Task: estimate the r²SCAN result for CuSnBi in F-43m (at 3 GPa) (remark: without LO-TO splitting).
Answer: highest zone-center phonon frequency 119 cm-1

Q: What does PBEsol give for Ga2Al2PAs3 in Cm (remark: without LO-TO splitting)?
A: The highest zone-center phonon frequency is 406 cm-1.

Task: estimate the PET-MAD-S 1.6 (machine-learned potential) result for VB3 in R-3m (remark: without LO-TO splitting).
Answer: highest zone-center phonon frequency 993 cm-1

Task: estimate the PET-OMat-S (machine-learned potential) result for Ta4Cr3 in P6/mmm (+1.2% uniaxial strain along [0001]) (remark: without LO-TO splitting).
Answer: highest zone-center phonon frequency 316 cm-1